Computed values

## In₂O₃ in the amorphous phase, O atom (bonded to 3 In; 3.32 Å from the defect) at interstitial H (charge -1; as H on metal; nearest metals In at 1.7 Å, In at 2.2 Å, In at 2.6 Å, In at 2.8 Å and In at 2.9 Å)
DFT-r2SCAN results
remark: not checked against measurements; a learned potential made the glass; usually not the lowest form at this charge; without the cell's charged background, about 0.2 eV higher per unit of positive charge; with the core hole its sign may differ
initial-state O 1s core-level binding energy shift relative to the O average in the defect-free film: -0.07 eV
defect-induced initial-state shift in the O 1s binding energy of the same atom: -0.11 eV

## amorphous Ga-Zn-O with Ga:Zn = 2:1, O atom (bonded to 3 Ga; to 4 Ga without the defect; 2.48 Å from the defect) at an O vacancy holding one H (charge +1; as H on metal; the missing O was bonded to 2 Ga and 1 Zn; nearest metals Ga at 1.6 Å, Zn at 1.9 Å, Ga at 2.1 Å, Zn at 3.4 Å and Zn at 3.7 Å)
DFT-r2SCAN results
remark: not checked against measurements; a learned potential made the glass; without the cell's charged background, about 0.2 eV higher per unit of positive charge; with the core hole its sign may differ
initial-state O 1s core-level binding energy shift relative to the O average in the defect-free film: -0.73 eV
defect-induced initial-state shift in the O 1s binding energy of the same atom: -0.38 eV